{"compound": "individual Mg atom on the (100) surface of Cu", "method": "PBEsol", "remark": "the same calculation in r2SCAN+rVV10 missed its lab check on metal adatoms", "adsorption energy relative to the free atom (negative = bound) [eV]": -1.972}